First-principles data

- clean rutile TiO2(110), reaction H2O → OH* + H* (dissociative adsorption), 1.15 nm² cell: HSE06-D3(BJ)//r2SCAN+rVV10 (remark: r2SCAN+rVV10 missed its lab check on barriers; sensitive to the slab's thickness) transition-state energy relative to the adsorbed state 0.22 eV, E_TS − E(separated reactants) -0.84 eV, reverse activation energy 0.38 eV
- α-SiO2 (cristobalite) (101) functionalized with 4.9 NH2 groups per nm², etch step (*O)SiF3 + HF(g) + HF(g) → *OH + HF(g) + SiF4(g) (HF breaking the last Si-O back bond, with a second HF as the proton's relay; once the site has reacted with 2 HF), 1.63 nm² cell: HSE06-D3(BJ)//r2SCAN+rVV10 (remark: r2SCAN+rVV10 missed its lab check on barriers; a higher saddle may lie on the way; a lower path may exist; a proton is already shared or passed in the adsorbed state; other bonds change too; the surface is metastable, as it has a lower form) intrinsic activation barrier (referenced to the adsorbed reactants) 2.00 eV
- diamond(111), with one H on each top C atom, reaction C-H* + ZnEt2 → C-ZnEt* + C2H6 (ligand exchange on a hydrogen-ended surface), 0.88 nm² cell: ωB97M-V//r2SCAN+rVV10 with a CCSD(T) cluster correction (remark: not checked against measurements) transition-state energy relative to the adsorbed state 2.83 eV, E_TS − E(separated reactants) 2.26 eV, energy barrier of the reverse surface reaction, from adsorbed products 2.81 eV, energetic span δE, max(E_j − E_i) with state j after state i, desorption included 2.83 eV
- slab of Si0.5Ge0.5(100) with OH and H bonded to the Si and Ge atoms of each dimer, respectively, on alternating sides of the row, etch step (*GeH)(*Si)2Si(OH) + H2O(g) + H2O(g) → (*GeH)(*Si)Si(OH)2 + *SiH + H2O(g) (H2O breaking the Si-Si back bond, with a second H2O as the proton's relay), at the Si that starts bonded to O at 1.66, Si at 2.35, Si at 2.36 and Ge at 2.47 Å, whose 2.36 Å bond breaks, 1.22 nm² cell: HSE06-D3(BJ)//r2SCAN+rVV10 (remark: r2SCAN+rVV10 missed its lab check on barriers; one random arrangement of the alloy) intrinsic activation barrier (referenced to the adsorbed reactants) 1.89 eV, energy of the transition state with respect to the infinitely separated reactants 0.64 eV, backward activation energy E_a,b (adsorbed products as reference) 1.69 eV
- 4H-SiC(0001), with one OH on each top Si atom, reaction O-H* + Ti(NMe2)4 → O-Ti(NMe2)3* + HNMe2 (first ligand exchange), 0.98 nm² cell: RPBE//r2SCAN+rVV10 (remark: r2SCAN+rVV10 missed its lab check on barriers; on the hexagonally stacked one of this polytype's two terraces) transition-state energy relative to the adsorbed state 0.56 eV, E_TS − E(separated reactants) 1.23 eV, energy barrier of the reverse surface reaction, from adsorbed products -0.59 eV
- clean Si(100)-p(2×2) with asymmetric dimers, etch step CF3I(g) → CF3 (on 1 Si) + I (on 1 Si) (CF3I breaking its C-I bond), 1.18 nm² cell: r2SCAN+rVV10 (remark: not checked against measurements) intrinsic activation barrier (referenced to the adsorbed reactants) 0.32 eV, energy of the transition state with respect to the infinitely separated reactants -0.40 eV, reverse activation energy 3.02 eV
- bare Rh(111) facet, reaction Me* → CH2* + H* (ligand's decomposition on a metal; following CH4 → Me* + H), 0.99 nm² cell: rev-vdW-DF2//r2SCAN+rVV10 (remark: its electronic state is in doubt; r2SCAN+rVV10's magnetism here may be an artefact) E_act, measured from the start of the reaction coordinate 0.41 eV, reverse activation energy 0.52 eV
- hydroxylated rutile SnO2(110) with terminal OH at 4.7 nm⁻² and bridging OH at 4.7 nm⁻², reaction O-H* + Sn(dmamp)2 → O-Sn(dmamp)* + Hdmamp (first ligand exchange; dmamp = 1-dimethylamino-2-methyl-2-propoxo), 1.29 nm² cell: rev-vdW-DF2//r2SCAN+rVV10 (remark: r2SCAN+rVV10 missed its lab check on barriers; a lower path may exist; crowded by its periodic images; sensitive to the slab's thickness) transition-state energy relative to the adsorbed state 0.55 eV, E_TS − E(separated reactants) -1.12 eV, energy barrier of the reverse surface reaction, from adsorbed products 0.10 eV, energetic span δE, max(E_j − E_i) with state j after state i, desorption included 0.95 eV
- amorphous Al2SiO5, reaction Al-O + NH3 → Al-NH2 + H-O of one molecule with one Al-O bond, at one 1.72 Å bond picked for a low transition state and for a low product, with the attacked Al bonded to 4 O, and the leaving O to 2 Al at an angle of 169° to the bond: PBE0-D3(BJ) on r2SCAN+rVV10 geometries (remark: barely checked against measurements; a learned potential made the glass; other bonds change too; probably about 0.2 eV too low, to judge by coupled cluster on molecules; the search is unsure in glasses with a metal; includes the molecule's move from another atom, where it may react more easily; the attacked bond doesn't fully break) E_act with respect to the molecule's most favorable state next to the bond 1.36 eV
- (10-14) MgCl2 surface, ligand transfer Cl* + Hdmae → dmae* + HCl (dmae = 2-dimethylaminoethoxide), which hands dmae to a top Mg atom (originally bonded to 5 Cl), 1.56 nm² cell: RPBE//r2SCAN+rVV10 (remark: r2SCAN+rVV10 missed its lab check on barriers; a lower path may exist) ΔE‡ relative to the adsorbed state 1.09 eV, E_TS − E_separated reactants 0.76 eV, transition-state energy relative to the adsorbed products 0.53 eV
- clean (001) surface of germanium with 2×1 periodicity, reaction GeH3CH3(g) → GeH2CH3* + H* (dissociative adsorption) at the two atoms of one dimer (bare Ge and bare Ge), 2.56 nm² cell: r2SCAN+rVV10 (remark: this method missed its lab check on barriers) transition-state energy relative to the adsorbed state 0.64 eV, E_TS − E(separated reactants) 0.07 eV, reverse activation energy 1.83 eV, max(E_j − E_i) over all states i and later states j of the reaction path 0.64 eV
- β-Si3N4(0001) with 6.0 OH and 6.0 NH per nm², etch step (*N)2(*NH)SiF + HF(g) → (*N)(*NH)SiF2 + *NH (HF breaking the Si-N back bond (to *N), with a neighbouring group of the surface as the proton's relay), 1.50 nm² cell: r2SCAN+rVV10 (remark: this method missed its lab check on barriers; a higher saddle may lie on the way; a lower path may exist; the surface is metastable, as it has a lower form) intrinsic activation barrier (referenced to the adsorbed reactants) 2.17 eV, energy of the transition state with respect to the infinitely separated reactants 1.55 eV, reverse activation energy 1.45 eV
- hydroxylated monoclinic HfO2(-111), with 2.3 terminal OH and 2.3 bridging OH per nm², reaction O-H* + SiH2(NHtBu)2 → O-SiH2(NHtBu)* + tBuNH2 (first ligand exchange), 1.31 nm² cell: RPBE//r2SCAN+rVV10 (remark: r2SCAN+rVV10 missed its lab check on barriers; a more strongly bound state lies off this path; the gas binds more strongly elsewhere, from where a barrier would be higher; the saddle may be that of another motion) activation energy, taken as the largest minimum-to-saddle rise 0.94 eV
- otherwise clean GaAs(110), reaction H* + H* → H2(g) (recombinative desorption) at two bonded surface atoms (Ga-H and Sb-H), 1.35 nm² cell: HSE06-D3(BJ)//r2SCAN+rVV10 (remark: r2SCAN+rVV10 missed its lab check on barriers) E_a 1.14 eV, energy barrier of the reverse surface reaction, from adsorbed products 1.31 eV
- bare Cu(100) facet, reaction NH3 → NH2* + H* (dissociative adsorption), 1.01 nm² cell: r2SCAN+rVV10 (remark: this method missed its lab check on barriers) transition-state energy relative to the adsorbed state 1.40 eV, E_TS − E(separated reactants) 0.51 eV, reverse activation energy 1.16 eV
- hydroxylated α-Al2O3(0001) slab carrying 15.3 bridging OH groups per square nanometre, reaction O-Zr(NMe2)3* + H2O → O-Zr(NMe2)2(OH)* + HNMe2 (co-reactant's ligand exchange; following O-H* + Zr(NMe2)4 → O-Zr(NMe2)3* + HNMe2; the grafted Zr is bonded to one O and two OH of the surface), 1.37 nm² cell: rev-vdW-DF2//r2SCAN+rVV10 (remark: r2SCAN+rVV10 missed its lab check on barriers; a lower path may exist) reaction barrier measured from an intermediate 0.50 eV, barrier height measured from the separated reactants -0.37 eV, backward barrier from an intermediate 0.58 eV, overall barrier height including desorption, max(E_j − E_i) over all states i and later states j 0.50 eV
- uncovered Ni(111) surface, etch step CH3F(g) → CH3 (on 3 Ni) + F (on 3 Ni) (CH3F breaking its C-F bond), 0.83 nm² cell: rev-vdW-DF2//r2SCAN+rVV10 (remark: not checked against measurements) ΔE‡ relative to the adsorbed state 1.19 eV, E_TS − E_separated reactants 1.01 eV, reverse activation energy 1.99 eV, largest cumulative energy rise between any state and a later one on the reaction pathway 1.19 eV
- amorphous hydrogenated silicon carbide (a-SiC:H) containing 42 at.% hydrogen (Si40C44H60 model), reaction Si-CH3 + HBr → Si-Br + CH4 of one molecule with one Si-CH3 bond, at the bond with the lowest transition state found: rev-vdW-DF2 on r2SCAN+rVV10 geometries (remark: barely checked against measurements; the glass is a bond-switching model; probably about 0.2 eV too low, to judge by coupled cluster on molecules; a higher saddle may lie on the way) E_act with respect to the molecule's most favorable state next to the bond 0.66 eV
- clean (2×2)-reconstructed InN(000-1) with indium adatoms, reaction NH3(g) → NH2* + H* (dissociative adsorption; NH2 goes to the In adatom and H to the N rest atom) at an adatom and the nearest rest atom (bare In and bare N), 1.30 nm² cell: r2SCAN+rVV10 (remark: this method missed its lab check on barriers) transition-state energy relative to the adsorbed state 0.15 eV, E_TS − E(separated reactants) -1.02 eV, reverse activation energy 1.43 eV
- YF3(010), ligand transfer F* + Sn(acac)2 → acac* + SnF(acac), which hands acac to a top Y atom (originally bonded to 8 F), 1.66 nm² cell: r2SCAN+rVV10 (remark: this method missed its lab check on barriers; a lower path may exist) forward activation barrier from an intermediate state 0.43 eV, E_TS − E_separated reactants -1.03 eV, transition-state energy relative to the adsorbed products 0.48 eV
- bare GaAs(001)-c(4×4) (β structure), reaction As(CH3)3(g) → As(CH3)2* + CH3* (dissociative adsorption) at the two atoms of one dimer (bare As and bare As), the dimer is the middle one of its block, 1.28 nm² cell: RPBE//r2SCAN+rVV10 (remark: r2SCAN+rVV10 missed its lab check on barriers; the saddle covers only part of the step; the saddle may be that of another motion) transition-state energy relative to the adsorbed state 2.56 eV, E_TS − E(separated reactants) 2.83 eV
- H-covered AlN(0001) surface, reaction Ga(C2H5)3(g) + H* → Ga(C2H5)2* + C2H6(g) (exchange with a surface group; the molecule's C atom bonds to the surface group's H atom, and the rest of the molecule stays on the surface) at a surface Al atom, H on three top atoms in four, 1.00 nm² cell: r2SCAN+rVV10 (remark: not checked against measurements; a higher saddle may lie on the way; a lower path may exist; the saddle covers only a later part of the step) reaction barrier starting from an intermediate, E_act 2.14 eV, E_TS − E(separated reactants) -0.92 eV
- Ru(10-10) with 4.4 F per nm² on its terrace, etch step *RuO3 + *F → RuO3F(g) (the Ru is an adatom, and takes F from the terrace), 0.92 nm² cell: r2SCAN+rVV10 (remark: not checked against measurements; its electronic state is in doubt; r2SCAN+rVV10's magnetism here may be an artefact; the saddle may be that of another motion) E_a 0.20 eV, transition-state energy relative to the adsorbed products 0.47 eV
- hydroxylated bixbyite Y2O3(111), with 3.1 bridging OH per nm², reaction OH* + N2H4 → NHNH2* + H2O (surface group's replacement), 1.94 nm² cell: r2SCAN+rVV10 (remark: not checked against measurements; a higher saddle may lie on the way; the saddle covers only part of the step; the saddle may be that of another motion) transition-state energy above the adsorbed reactants 0.88 eV, barrier height measured from the separated reactants -0.41 eV, backward barrier from an intermediate 0.37 eV, overall barrier height including desorption, max(E_j − E_i) over all states i and later states j 1.64 eV
- hydroxylated wz-ZnO ((10-10)) with surface densities of 3.0 terminal OH, 3.0 bridging OH and 3.0 H2O per nm², reaction O-H* + SiCl4 → O-SiCl3* + HCl (first ligand exchange), 1.34 nm² cell: RPBE//r2SCAN+rVV10 (remark: r2SCAN+rVV10 missed its lab check on barriers; a barrierless path may exist; a higher saddle may lie on the way; a lower path may exist; the saddle covers only part of the step) reaction barrier starting from an intermediate, E_act 1.90 eV, E_TS − E(separated reactants) 1.64 eV, reverse barrier (largest rise from a minimum to a saddle) 1.23 eV
- GaN(10-10) passivated with one NH2 group per top-layer Ga and one H atom per top-layer N, reaction N-GaCl2* + NH3 → N-GaCl(NH2)* + HCl (co-reactant's ligand exchange; following N-H* + GaCl3 → N-GaCl2* + HCl; the grafted Ga is bonded to one N and one NH2 of the surface), 0.99 nm² cell: r2SCAN+rVV10 (remark: this method missed its lab check on barriers; a higher saddle may lie on the way) transition-state energy above the adsorbed reactants 0.72 eV, barrier height measured from the separated reactants 0.24 eV, reverse energy barrier from the product state before desorption 0.77 eV, overall barrier height including desorption, max(E_j − E_i) over all states i and later states j 1.60 eV
- (0001) LaF3 surface, ligand transfer F* + AlCl3 → Cl* + AlFCl2, which hands Cl to a top La atom (originally bonded to 9 F), 1.33 nm² cell: r2SCAN+rVV10 (remark: this method missed its lab check on barriers; a higher saddle may lie on the way; a lower path may exist) ΔE‡ relative to the adsorbed state 0.87 eV, E_TS − E_separated reactants -1.45 eV, transition-state energy relative to the adsorbed products 1.42 eV, highest overall barrier between any state and a later state, with the desorption step counted 2.49 eV
- bare InAs(110), reaction TiCl4 → TiCl3* + Cl* (dissociative adsorption), 1.57 nm² cell: RPBE//r2SCAN+rVV10 (remark: r2SCAN+rVV10 missed its lab check on barriers) transition-state energy relative to the adsorbed state 0.14 eV, E_TS − E(separated reactants) 0.44 eV, reverse activation energy 0.23 eV, max(E_j − E_i) over all states i and later states j of the reaction path 0.44 eV
- bare AlAs(110), reaction Sb(CH3)3(g) → Sb(CH3)2* + CH3* (dissociative adsorption; Sb(CH3)2 goes to the As atom and CH3 to the Al atom) at two bonded surface atoms (bare Al and bare As), 1.36 nm² cell: HSE06-D3(BJ)//r2SCAN+rVV10 (remark: r2SCAN+rVV10 missed its lab check on barriers; a higher saddle may lie on the way) transition-state energy above the adsorbed reactants 1.69 eV, barrier height measured from the separated reactants 0.15 eV, reverse activation energy 2.15 eV
- amorphous InGaZnO4 with 6.9 OH per nm², reaction OH* + NH3 → NH2* + H2O (surface group's replacement), 1.16 nm² cell: HSE06-D3(BJ)//r2SCAN+rVV10 (remark: not checked against measurements; a higher saddle may lie on the way; one patch of a glass that a learned potential made; the barrier may be largely the molecule's release from another site) transition-state energy above the adsorbed reactants 0.83 eV, barrier height measured from the separated reactants -0.12 eV, reverse energy barrier from the product state before desorption 0.63 eV, overall barrier height including desorption, max(E_j − E_i) over all states i and later states j 1.20 eV
- zinc-blende ZnS(110) with H2S at 1:1 to the top-layer Zn, one third of it dissociated into SH and H, etch step *Zn + *SH + HF(g) + HF(g) → *Zn-F + HF(g) + H2S(g) (HF turning SH into H2S, with a second HF as the proton's relay), 1.22 nm² cell: ωB97M-V//r2SCAN+rVV10 (remark: not checked against measurements; a lower path may exist; the products lie above the transition state; the reference surface relaxed to a lower form; the saddle covers only part of the step) ΔE‡ relative to the adsorbed state 0.93 eV, E_TS − E_separated reactants -0.02 eV
- bare monoclinic ZrO2(001), etch step NF3(g) → F (on 2 Zr) + NF2 (near the surface, with no covalent bond to it) (NF3 breaking its N-F bond), 1.07 nm² cell: RPBE//r2SCAN+rVV10 (remark: not checked against measurements; the surface is metastable, as it has a lower form) ΔE‡ relative to the adsorbed state 0.20 eV, E_TS − E_separated reactants 0.43 eV, reverse activation energy 0.57 eV, largest cumulative energy rise between any state and a later one on the reaction pathway 0.43 eV